With LDA on r²SCAN+rVV10 geometries, we obtain for a free-standing (011) slab of polar orthorhombic (Pca21) Hf0.5Zr0.5O2 with 8 cation layers (polar along c, Hf and Zr alternating plane by plane, 1 O²⁻ added at the positive end and 1 O²⁻ removed at the negative end of the polarization, per 37 Å² cell) (remark: not checked against measurements; includes the effect of the field from its faces' net charge; the bare film is only metastable; it may have no barrier to the lower form; only metastable) an energy change from the bare film (per pair of charges put on the faces, negative if favorable) of 0.197 eV. Calculations on a free-standing (101) slab of polar orthorhombic (Pca21) ZrO2 with 8 cation layers (polar axis c, each side gains 1 HCl for every 37 Å² cell, face names follow the film's polarization when cut) with PBEsol on r²SCAN+rVV10 geometries (remark: not checked against measurements; the film left that phase as it relaxed, and what it became depends on the search; the bare film is only metastable) yield an energy change from the bare film (per HCl taken up, negative if favorable) of -2.774 eV. Calculations on an unsupported 6-cation-layer HfO2 (001) slab cleaved from the tetragonal P42/nmc phase (Miller indices referred to a 3.6 × 3.6 × 5.2 Å cell, 2 HF adsorbed per 25 Å² surface cell on each side) with r²SCAN on r²SCAN+rVV10 geometries (remark: not checked against measurements; the bare film is only metastable; it may have no barrier to the lower form; only metastable) yield an energy change from the bare film (per HF taken up, negative if favorable) of -1.681 eV.